Relaxed structures from a DFT study of the reaction Ta-N-H* + Ti(NMe2)4 → Ta-N-Ti(NMe2)3* + HNMe2 (next cycle's ligand exchange; following N-H* + TaCl5 → N-TaCl4* + HCl and then N-TaCl4* + NH3 → N-TaCl3(NH2)* + HCl and then N-TaCl3(NH2)* + NH3 → N-TaCl2(NH2)2* + HCl and then N-TaCl2(NH2)2* + NH3 → N-TaCl(NH2)3* + HCl and then N-TaCl(NH2)3* + NH3 → N-Ta(NH2)4* + HCl; the grafted Ta is bonded to one NH of the surface) on β-Si3N4(0001) with 6.0 NH2 and 6.0 NH per nm²

They can include metastable forms, forms that only their symmetry keeps from distorting, and reference structures, such as a clean host or a free molecule. Many lattices were held, and may come from another functional. Learned potentials proposed many of the starting structures, and made any amorphous part.

A slab (52 H, 73 N, 45 Si and 1 Ta atoms), relaxed in r2SCAN+rVV10 with the first 60 atoms held:
171
Lattice="13.1581 0 0 -6.5791 11.3953 0 0 0 30" pbc="T T F"
H 10.907 0.976 6
H 6.859 1.361 6
H 1.971 1.461 6
H 4.328 4.775 6
H 0.28 5.159 6
H 8.55 5.26 6
H -2.251 8.573 6
H 6.859 8.958 6
H 1.971 9.058 6
H 4.546 1.866 6.36
H -0.657 2.727 6.36
H 9.268 3.005 6.359
H -2.033 5.664 6.36
H 5.922 6.525 6.36
H 2.69 6.803 6.359
H 4.546 9.463 6.36
H -0.657 10.323 6.36
H -3.89 10.602 6.359
N 8.772 0 7.197
Si 10.487 0.212 7.197
Si 7.731 1.378 7.197
Si 1.52 2.207 7.197
N -0.203 2.392 7.197
N 4.609 2.426 7.197
N 8.752 2.779 7.197
N 2.193 3.798 7.197
Si 3.908 4.011 7.197
Si 1.152 5.177 7.197
Si 8.099 6.006 7.197
N -1.97 6.225 7.197
N 6.376 6.19 7.197
N 2.173 6.577 7.197
N -4.386 7.597 7.197
Si -2.672 7.809 7.197
Si 7.731 8.975 7.197
Si 1.52 9.804 7.197
N -0.203 9.989 7.197
N 4.609 10.023 7.197
N -4.406 10.375 7.197
N 4.386 0 8.649
N 10.985 1.02 8.649
N 1.97 1.372 8.649
N 6.782 1.406 8.649
Si 5.059 1.591 8.649
Si -1.152 2.42 8.649
Si 9.251 3.586 8.649
N -2.193 3.798 8.649
N 4.406 4.818 8.649
N 0.203 5.205 8.649
N 8.549 5.171 8.649
Si -1.52 5.39 8.649
Si 5.427 6.218 8.649
Si 2.672 7.384 8.649
N 4.386 7.597 8.649
N -2.173 8.617 8.649
N 1.97 8.969 8.649
N 6.782 9.003 8.649
Si 5.059 9.188 8.649
Si -1.152 10.017 8.649
Si -3.908 11.183 8.649
N 8.772 -0.001 10.128
Si 10.492 0.201 10.102
Si 7.738 1.391 10.104
Si 1.505 2.208 10.102
N -0.219 2.392 10.095
N 4.618 2.413 10.095
N 8.761 2.792 10.094
N 2.192 3.798 10.131
Si 3.914 3.997 10.101
Si 1.158 5.188 10.102
Si 8.086 6.006 10.102
N -1.962 6.212 10.094
N 6.361 6.191 10.094
N 2.183 6.589 10.094
N -4.386 7.597 10.131
Si -2.665 7.797 10.101
Si 7.739 8.988 10.101
Si 1.505 9.805 10.099
N -0.22 9.988 10.093
N 4.617 10.01 10.095
N -4.399 10.39 10.096
N 4.385 0.004 11.646
N 10.991 1.001 11.555
N 1.951 1.378 11.557
N 6.799 1.421 11.557
Si 5.082 1.59 11.558
Si -1.164 2.407 11.557
Si 9.244 3.599 11.559
N 10.964 3.797 11.647
N 4.41 4.803 11.554
N 0.215 5.225 11.557
N 8.532 5.175 11.556
Si -1.507 5.383 11.555
Si 5.418 6.205 11.554
Si 2.671 7.4 11.55
N 4.389 7.597 11.65
N -2.17 8.601 11.556
N 1.948 8.969 11.554
N 6.795 9.018 11.557
Si 5.075 9.185 11.554
Si -1.167 10.009 11.551
Si -3.912 11.202 11.557
N -0.155 2.427 12.936
N 4.569 2.457 12.937
N 8.748 2.729 12.941
N -2.024 6.248 12.934
N 6.425 6.221 12.934
N 2.193 6.517 12.942
N -0.163 10.027 12.932
N 4.557 10.052 12.932
N -4.401 10.322 12.94
Si 10.475 0.237 13.025
Si 7.719 1.367 13.033
Si 1.538 2.213 13.019
Si 3.901 4.023 13.017
Si 1.143 5.16 13.019
Si 8.118 6.005 13.02
Si -2.683 7.821 13.015
Si 7.725 8.962 13.016
Si 1.529 9.823 13.005
N 8.771 0.001 13.169
N 2.196 3.803 13.179
N -4.388 7.599 13.186
H 4.168 1.825 13.631
H 9.5 2.679 13.631
H -0.502 3.091 13.629
H -2.44 5.614 13.618
H 2.986 6.404 13.581
H 6.079 6.891 13.62
H 4.208 9.42 13.647
H -3.644 10.279 13.623
H -0.5 10.719 13.604
H 1.798 7.912 14.207
N 10.904 1.127 14.431
N 6.739 1.279 14.434
N 2.101 1.381 14.426
N 4.336 4.944 14.413
N 0.145 5.112 14.427
N 8.675 5.176 14.428
N -2.211 8.713 14.425
N 1.947 8.913 14.42
N 6.718 8.91 14.432
H -0.522 5.866 14.53
H -1.213 8.871 14.501
H 1.787 0.428 14.553
H 11.884 1.336 14.565
H 8.376 4.22 14.564
H 5.316 5.137 14.564
H 6.114 9.711 14.573
H 6.067 1.996 14.654
H 7.082 0.764 15.237
H 10.48 0.742 15.274
H 2.017 1.914 15.282
H 3.87 4.676 15.27
H 0.665 4.983 15.287
H 8.623 5.711 15.285
H -2.58 8.322 15.284
H 7.246 8.718 15.276
H 4.656 8.207 15.707
H -0.402 10.081 16.189
Ta 2.211 9.258 16.325
N 4.039 8.4 16.491
N 0.47 10.279 16.669
N 3.033 10.984 16.995
H 9.075 0.403 17.259
H 4.545 8.204 17.347
H 3.967 11.032 17.378
N 1.539 7.784 17.496
H 0.256 10.84 17.485
H 2.1 6.988 17.764
H 0.673 7.819 18.012

A slab (8 C, 76 H, 77 N, 45 Si, 1 Ta and 1 Ti atoms), relaxed in r2SCAN+rVV10 with the first 60 atoms held:
208
Lattice="13.1581 0 0 -6.5791 11.3953 0 0 0 30" pbc="T T F"
H 10.907 0.976 6
H 6.859 1.361 6
H 1.971 1.461 6
H 4.328 4.775 6
H 0.28 5.159 6
H 8.55 5.26 6
H -2.251 8.573 6
H 6.859 8.958 6
H 1.971 9.058 6
H 4.546 1.866 6.36
H -0.657 2.727 6.36
H 9.268 3.005 6.359
H -2.033 5.664 6.36
H 5.922 6.525 6.36
H 2.69 6.803 6.359
H 4.546 9.463 6.36
H -0.657 10.323 6.36
H -3.89 10.602 6.359
N 8.772 0 7.197
Si 10.487 0.212 7.197
Si 7.731 1.378 7.197
Si 1.52 2.207 7.197
N -0.203 2.392 7.197
N 4.609 2.426 7.197
N 8.752 2.779 7.197
N 2.193 3.798 7.197
Si 3.908 4.011 7.197
Si 1.152 5.177 7.197
Si 8.099 6.006 7.197
N -1.97 6.225 7.197
N 6.376 6.19 7.197
N 2.173 6.577 7.197
N -4.386 7.597 7.197
Si -2.672 7.809 7.197
Si 7.731 8.975 7.197
Si 1.52 9.804 7.197
N -0.203 9.989 7.197
N 4.609 10.023 7.197
N -4.406 10.375 7.197
N 4.386 0 8.649
N 10.985 1.02 8.649
N 1.97 1.372 8.649
N 6.782 1.406 8.649
Si 5.059 1.591 8.649
Si -1.152 2.42 8.649
Si 9.251 3.586 8.649
N -2.193 3.798 8.649
N 4.406 4.818 8.649
N 0.203 5.205 8.649
N 8.549 5.171 8.649
Si -1.52 5.39 8.649
Si 5.427 6.218 8.649
Si 2.672 7.384 8.649
N 4.386 7.597 8.649
N -2.173 8.617 8.649
N 1.97 8.969 8.649
N 6.782 9.003 8.649
Si 5.059 9.188 8.649
Si -1.152 10.017 8.649
Si -3.908 11.183 8.649
Si 10.492 0.2 10.105
Si 7.739 1.39 10.1
Si 1.504 2.207 10.101
N -0.22 2.39 10.094
N 4.616 2.414 10.09
N 8.761 2.792 10.094
N 2.193 3.798 10.132
Si 3.913 3.999 10.1
Si 1.16 5.19 10.1
Si 8.086 6.006 10.103
N -1.961 6.212 10.093
N 6.361 6.19 10.095
N 2.184 6.591 10.095
N -4.385 7.597 10.133
Si -2.663 7.797 10.103
Si 7.738 8.987 10.101
Si 1.504 9.8 10.11
N -0.22 9.988 10.094
N 4.617 10.008 10.096
N -4.401 10.389 10.092
N 2.192 11.393 10.135
Si 5.073 1.583 11.545
N 4.382 0 11.633
N 10.99 0.997 11.563
N 1.943 1.374 11.556
N 6.794 1.43 11.554
Si -1.165 2.405 11.556
Si 9.254 3.603 11.553
N -2.188 3.799 11.639
N 4.415 4.797 11.557
N 0.219 5.224 11.555
N 8.53 5.173 11.559
Si -1.501 5.385 11.553
Si 5.419 6.205 11.556
Si 2.669 7.401 11.556
N 4.387 7.595 11.65
N -2.163 8.596 11.558
N 1.935 8.967 11.573
N 6.795 9.019 11.559
Si 5.074 9.182 11.556
Si -1.168 10.007 11.552
Si -3.914 11.2 11.551
N -0.164 2.424 12.94
N 4.536 2.432 12.925
N 8.782 2.718 12.932
N -2.019 6.245 12.932
N 6.425 6.225 12.938
N 2.207 6.496 12.939
N 4.545 10.041 12.934
N -0.17 10.062 12.934
N -4.392 10.321 12.934
Si 10.47 0.224 13.03
Si 7.733 1.373 13.01
Si 1.528 2.205 13.02
Si 3.894 4.01 13.01
Si 1.143 5.153 13.018
Si 8.121 6.007 13.024
Si -2.675 7.818 13.023
Si 7.734 8.962 13.014
Si 1.52 9.811 13.049
N 8.765 0.002 13.19
N 2.191 3.793 13.183
N -4.383 7.597 13.188
H 4.092 1.797 13.592
H 9.54 2.663 13.614
H -0.501 3.109 13.618
H -2.421 5.612 13.624
H 2.984 6.391 13.597
H 6.075 6.89 13.629
H 4.169 9.413 13.64
H -3.624 10.265 13.605
H -0.521 10.759 13.591
H 1.894 7.888 14.143
N 10.925 1.1 14.448
N 2.095 1.372 14.42
N 6.706 1.398 14.404
H 6.003 2.13 14.372
N 4.374 4.884 14.428
N 0.127 5.083 14.411
N 8.675 5.17 14.427
N -2.212 8.716 14.415
N 1.927 8.878 14.435
N 6.734 8.948 14.434
H 1.798 0.414 14.549
H 11.908 1.329 14.524
H 8.388 4.208 14.547
H 5.367 5.066 14.516
H -1.239 8.967 14.524
H 6.166 9.781 14.548
H -0.504 5.86 14.559
H 10.607 0.632 15.291
H 7.231 1.459 15.269
H 2.045 1.894 15.285
H 4.007 4.468 15.277
H 0.634 4.862 15.259
H 8.617 5.69 15.293
H -2.648 8.473 15.294
H 7.268 8.773 15.278
H 4.697 8.824 15.59
H 0.214 10.738 15.654
H -3.111 10.803 15.955
H 4.924 0.363 16.193
N 4.099 9.152 16.343
H 3.389 6.438 16.351
Ta 2.118 8.81 16.419
N 0.818 10.564 16.45
H 7.944 0.016 16.578
N 2.489 6.839 16.583
H -0.548 8.151 16.647
H 1.796 6.113 16.691
C -2.442 11.219 16.726
H -3.541 8.892 17.145
H 4.674 9.248 17.174
H 3.547 0.565 17.298
N 0.255 8.132 17.271
H 6.12 1.522 17.382
N -1.91 10.175 17.57
H 0.207 7.264 17.79
H 9.289 0.352 17.881
C -2.974 9.301 18.006
H 7.532 2.223 18.209
Ti -0.106 10.076 18.348
C 6.566 1.7 18.363
N 2.317 9.717 18.372
H 4.131 10.827 18.396
H -2.584 8.459 18.582
H -3.721 9.825 18.631
C 3.048 10.961 18.561
H 5.912 2.41 18.898
N 6.73 0.473 19.101
H 2.355 7.788 19.241
H 3.894 8.647 19.33
C 2.798 8.773 19.381
H 2.924 11.338 19.582
H 0.483 7.181 19.777
N -0.471 9.048 19.961
C 7.204 0.754 20.436
H 8.106 1.389 20.427
H -1.159 7.114 20.447
C -0.227 7.707 20.416
H 2.552 9.125 20.394
H -1.668 10.7 20.502
C -1.402 9.705 20.866
H 6.445 1.299 21.026
H -2.332 9.122 20.964
H 0.866 11.226 20.968
H 0.185 7.694 21.439
H -0.978 9.81 21.878

A slab (8 C, 76 H, 77 N, 45 Si, 1 Ta and 1 Ti atoms), relaxed in r2SCAN+rVV10 with the first 60 atoms held:
208
Lattice="13.1581 0 0 -6.5791 11.3953 0 0 0 30" pbc="T T F"
H 10.907 0.976 6
H 6.859 1.361 6
H 1.971 1.461 6
H 4.328 4.775 6
H 0.28 5.159 6
H 8.55 5.26 6
H -2.251 8.573 6
H 6.859 8.958 6
H 1.971 9.058 6
H 4.546 1.866 6.36
H -0.657 2.727 6.36
H 9.268 3.005 6.359
H -2.033 5.664 6.36
H 5.922 6.525 6.36
H 2.69 6.803 6.359
H 4.546 9.463 6.36
H -0.657 10.323 6.36
H -3.89 10.602 6.359
N 8.772 0 7.197
Si 10.487 0.212 7.197
Si 7.731 1.378 7.197
Si 1.52 2.207 7.197
N -0.203 2.392 7.197
N 4.609 2.426 7.197
N 8.752 2.779 7.197
N 2.193 3.798 7.197
Si 3.908 4.011 7.197
Si 1.152 5.177 7.197
Si 8.099 6.006 7.197
N -1.97 6.225 7.197
N 6.376 6.19 7.197
N 2.173 6.577 7.197
N -4.386 7.597 7.197
Si -2.672 7.809 7.197
Si 7.731 8.975 7.197
Si 1.52 9.804 7.197
N -0.203 9.989 7.197
N 4.609 10.023 7.197
N -4.406 10.375 7.197
N 4.386 0 8.649
N 10.985 1.02 8.649
N 1.97 1.372 8.649
N 6.782 1.406 8.649
Si 5.059 1.591 8.649
Si -1.152 2.42 8.649
Si 9.251 3.586 8.649
N -2.193 3.798 8.649
N 4.406 4.818 8.649
N 0.203 5.205 8.649
N 8.549 5.171 8.649
Si -1.52 5.39 8.649
Si 5.427 6.218 8.649
Si 2.672 7.384 8.649
N 4.386 7.597 8.649
N -2.173 8.617 8.649
N 1.97 8.969 8.649
N 6.782 9.003 8.649
Si 5.059 9.188 8.649
Si -1.152 10.017 8.649
Si -3.908 11.183 8.649
Si 10.493 0.199 10.104
Si 7.739 1.389 10.1
Si 1.504 2.207 10.101
N -0.22 2.389 10.094
N 4.614 2.413 10.091
N 8.76 2.792 10.092
N 2.193 3.798 10.133
Si 3.914 3.999 10.101
Si 1.161 5.19 10.1
Si 8.086 6.005 10.103
N -1.962 6.213 10.093
N 6.361 6.189 10.095
N 2.184 6.59 10.094
N -4.386 7.597 10.133
Si -2.665 7.798 10.103
Si 7.737 8.987 10.102
Si 1.506 9.8 10.11
N -0.219 9.989 10.095
N 4.619 10.009 10.096
N -4.4 10.388 10.094
N 2.193 11.393 10.132
Si 5.072 1.583 11.546
Si -1.502 5.383 11.55
N 4.383 -0.001 11.638
N 10.992 0.996 11.562
N 1.942 1.372 11.556
N 6.792 1.429 11.552
Si -1.166 2.405 11.554
Si 9.252 3.602 11.552
N -2.19 3.798 11.635
N 4.418 4.795 11.558
N 0.217 5.22 11.552
N 8.53 5.173 11.558
Si 5.418 6.205 11.556
Si 2.669 7.402 11.555
N 4.388 7.595 11.646
N -2.167 8.6 11.56
N 1.94 8.969 11.569
N 6.797 9.021 11.561
Si 5.074 9.183 11.559
Si -1.163 10.007 11.555
Si -3.913 11.199 11.553
N -0.168 2.428 12.939
N 4.531 2.432 12.926
N 8.783 2.713 12.929
N -2.021 6.243 12.929
N 6.427 6.228 12.936
N 2.204 6.493 12.93
N -0.166 10.041 12.935
N 4.549 10.039 12.939
N -4.391 10.319 12.939
Si 10.471 0.222 13.028
Si 7.733 1.366 13.006
Si 1.524 2.208 13.014
Si 3.892 4.014 13.012
Si 1.141 5.154 13.015
Si 8.122 6.008 13.022
Si -2.672 7.817 13.021
Si 7.733 8.961 13.019
Si 1.527 9.803 13.054
N 8.766 -0.001 13.18
N 2.189 3.792 13.181
N -4.38 7.599 13.191
H 4.087 1.797 13.592
H 9.545 2.652 13.607
H -0.501 3.113 13.62
H -2.422 5.61 13.622
H 2.966 6.415 13.608
H 6.079 6.898 13.623
H 4.146 9.411 13.634
H -3.64 10.291 13.628
H -0.544 10.671 13.639
H 1.833 7.897 14.166
H 6.001 2.141 14.332
N 10.92 1.1 14.448
N 2.071 1.371 14.426
N 6.71 1.416 14.408
N 4.371 4.889 14.427
N 0.134 5.091 14.417
N 8.673 5.163 14.422
N 1.96 8.885 14.431
N 6.732 8.93 14.434
H 1.732 0.425 14.546
H 11.902 1.33 14.532
H 8.396 4.195 14.517
H 5.361 5.086 14.515
H -0.499 5.872 14.54
N -2.184 8.668 14.459
H -1.175 8.72 14.584
H 6.126 9.732 14.563
H 7.257 1.567 15.249
H 10.596 0.631 15.289
H 1.954 1.911 15.275
H 4.001 4.495 15.283
H 0.689 4.97 15.256
H 8.579 5.664 15.296
H -2.583 8.217 15.278
H 7.244 8.728 15.284
H 4.682 8.708 15.657
H 0.535 10.977 15.68
H 4.892 0.96 16.414
H 3.188 6.34 16.446
Ta 2.092 8.826 16.44
N 4.115 9.021 16.44
H -1.528 10.071 16.357
N 1.12 10.78 16.486
H 8.291 0.199 16.614
H 3.243 0.348 16.589
N 2.32 6.825 16.638
H 1.59 6.166 16.87
C 4.229 0.392 17.066
H -3.712 9.521 17.101
N 0.266 8.461 17.217
H 6.606 1.699 17.285
H 4.703 9.008 17.266
N -1.803 10.44 17.268
H -0.099 7.596 17.605
C -2.845 9.541 17.778
H -2.435 8.536 17.888
H 4.147 0.9 18.031
H 9.569 0.268 18.103
C 6.908 1.83 18.324
H 7.917 2.288 18.329
Ti 0.209 10.098 18.367
N 2.337 9.69 18.522
H 4.274 10.556 18.607
H 6.231 2.579 18.773
H -3.18 9.89 18.756
C 3.219 10.825 18.764
N 6.883 0.581 19.039
H 2.077 7.753 19.321
H 3.741 8.34 19.375
C 2.686 8.641 19.483
H 0.048 7.254 19.591
H 3.125 11.182 19.798
N -0.59 9.234 19.931
H -1.607 7.402 20.223
C -0.589 7.827 20.266
C 7.272 0.82 20.416
H 8.221 1.38 20.473
H 2.542 8.988 20.518
H -1.569 10.983 20.579
H -2.438 9.472 20.924
C -1.441 9.939 20.871
H 6.521 1.421 20.958
H 0.828 11.277 20.96
H -0.222 7.66 21.292
H -1.029 9.913 21.894

A slab (8 C, 76 H, 77 N, 45 Si, 1 Ta and 1 Ti atoms), relaxed in r2SCAN+rVV10 with the first 60 atoms held:
208
Lattice="13.1581 0 0 -6.5791 11.3953 0 0 0 30" pbc="T T F"
H 10.907 0.976 6
H 6.859 1.361 6
H 1.971 1.461 6
H 4.328 4.775 6
H 0.28 5.159 6
H 8.55 5.26 6
H -2.251 8.573 6
H 6.859 8.958 6
H 1.971 9.058 6
H 4.546 1.866 6.36
H -0.657 2.727 6.36
H 9.268 3.005 6.359
H -2.033 5.664 6.36
H 5.922 6.525 6.36
H 2.69 6.803 6.359
H 4.546 9.463 6.36
H -0.657 10.323 6.36
H -3.89 10.602 6.359
N 8.772 0 7.197
Si 10.487 0.212 7.197
Si 7.731 1.378 7.197
Si 1.52 2.207 7.197
N -0.203 2.392 7.197
N 4.609 2.426 7.197
N 8.752 2.779 7.197
N 2.193 3.798 7.197
Si 3.908 4.011 7.197
Si 1.152 5.177 7.197
Si 8.099 6.006 7.197
N -1.97 6.225 7.197
N 6.376 6.19 7.197
N 2.173 6.577 7.197
N -4.386 7.597 7.197
Si -2.672 7.809 7.197
Si 7.731 8.975 7.197
Si 1.52 9.804 7.197
N -0.203 9.989 7.197
N 4.609 10.023 7.197
N -4.406 10.375 7.197
N 4.386 0 8.649
N 10.985 1.02 8.649
N 1.97 1.372 8.649
N 6.782 1.406 8.649
Si 5.059 1.591 8.649
Si -1.152 2.42 8.649
Si 9.251 3.586 8.649
N -2.193 3.798 8.649
N 4.406 4.818 8.649
N 0.203 5.205 8.649
N 8.549 5.171 8.649
Si -1.52 5.39 8.649
Si 5.427 6.218 8.649
Si 2.672 7.384 8.649
N 4.386 7.597 8.649
N -2.173 8.617 8.649
N 1.97 8.969 8.649
N 6.782 9.003 8.649
Si 5.059 9.188 8.649
Si -1.152 10.017 8.649
Si -3.908 11.183 8.649
Si 10.492 0.2 10.104
Si 7.738 1.386 10.103
Si 1.503 2.207 10.104
N -0.222 2.391 10.098
N 4.615 2.41 10.094
N 8.76 2.79 10.092
N 2.191 3.798 10.131
Si 3.913 3.995 10.099
Si 1.16 5.191 10.1
Si 8.087 6.01 10.099
N -1.962 6.212 10.093
N 6.362 6.189 10.092
N 2.184 6.59 10.092
N -4.386 7.6 10.129
Si -2.665 7.798 10.102
Si 7.737 8.989 10.103
Si 1.505 9.8 10.11
N -0.22 9.987 10.095
N 4.618 10.009 10.096
N -4.402 10.391 10.095
N 2.193 11.391 10.13
Si 9.246 3.607 11.544
Si 2.675 7.403 11.547
N 4.379 -0.001 11.643
N 10.987 0.997 11.562
N 1.943 1.375 11.56
N 6.796 1.419 11.555
Si 5.079 1.582 11.554
Si -1.167 2.403 11.561
N -2.192 3.799 11.648
N 4.417 4.794 11.553
N 0.219 5.233 11.556
N 8.537 5.182 11.552
Si -1.504 5.386 11.553
Si 5.419 6.202 11.551
N 4.392 7.595 11.641
N -2.17 8.599 11.557
N 1.938 8.966 11.572
N 6.797 9.016 11.559
Si 5.077 9.183 11.555
Si -1.169 10.008 11.552
Si -3.918 11.199 11.557
N -0.162 2.432 12.947
N 4.56 2.436 12.939
N 8.733 2.736 12.917
N -2.04 6.247 12.93
N 6.42 6.211 12.936
N 2.233 6.493 12.93
N -0.171 10.035 12.935
N 4.556 10.048 12.932
N -4.41 10.323 12.941
Si 10.461 0.22 13.029
Si 7.716 1.368 13.034
Si 1.533 2.206 13.025
Si 3.904 4.007 13.009
Si 1.156 5.155 13.014
Si 8.114 6.008 13.016
Si -2.687 7.827 13.019
Si 7.718 8.962 13.027
Si 1.52 9.811 13.048
N 8.76 0.003 13.175
N 2.198 3.793 13.177
N 8.768 7.598 13.188
H 3.044 6.351 13.539
H 4.116 1.806 13.609
H -0.475 3.152 13.602
H -2.468 5.61 13.602
H 6.078 6.887 13.621
H -3.659 10.291 13.631
H -0.548 10.671 13.633
H 9.39 2.857 13.678
H 4.24 9.421 13.669
H 2.031 7.919 14.111
N 2.098 1.382 14.436
N 4.351 4.905 14.422
N 0.126 5.138 14.382
N 8.657 5.167 14.433
H -0.6 5.845 14.395
N -2.228 8.714 14.432
N 1.94 8.89 14.442
N 6.719 8.88 14.433
N 10.975 0.949 14.502
N 6.819 1.388 14.484
H 11.884 1.393 14.518
H 5.341 5.071 14.55
H 1.765 0.437 14.577
H 5.998 1.958 14.609
H 8.225 4.272 14.628
H -1.243 8.902 14.573
H 6.07 9.629 14.631
H 10.305 1.442 15.075
H 6.95 0.66 15.174
H 2.002 1.929 15.284
H 3.936 4.524 15.265
H 0.474 4.958 15.32
H 8.666 5.743 15.266
H -2.675 8.406 15.286
H 7.195 8.585 15.276
H 1.859 6.391 15.537
H 4.022 10.678 15.77
H 3.351 6.625 16.106
H -1.721 4.866 16.241
N 2.374 6.835 16.295
H -0.302 7.56 16.412
Ta 2.025 8.986 16.435
H -0.177 3.189 16.537
N 3.703 10.044 16.509
N 0.888 10.613 16.798
H 7.88 0.125 16.971
H -0.098 10.633 17.023
C -1.408 5.292 17.211
H 4.252 5.35 17.242
H -1.68 6.351 17.215
N 0.223 7.982 17.174
C 0.251 3.657 17.443
H 4.214 10.264 17.356
H 1.322 3.445 17.465
N 0.005 5.09 17.455
H 3.861 3.649 17.57
H -0.439 8.494 17.749
H 4.458 7.389 17.846
C 3.95 4.655 18.025
H -2.026 4.796 17.981
Ti 1.35 6.377 18.193
H -0.215 3.147 18.304
N 2.656 8.329 18.431
H 4.783 4.591 18.747
N 2.726 5.059 18.669
C 4.053 7.988 18.663
H 4.685 8.889 18.748
H -1.383 6.668 19.347
H 2.712 10.282 19.289
H 2.495 3.103 19.445
C 2.25 9.295 19.456
H 1.166 9.425 19.461
H 4.178 7.419 19.595
C 2.485 4.153 19.783
N 0.62 6.655 19.986
H 1.517 4.347 20.244
C -0.791 6.786 20.256
H 2.556 8.959 20.453
H 3.27 4.244 20.552
H -1.03 7.774 20.691
H -1.141 6.031 20.981
H 2.448 6.72 21.017
C 1.375 6.798 21.207
H 1.181 7.761 21.709
H 1.105 6.009 21.932
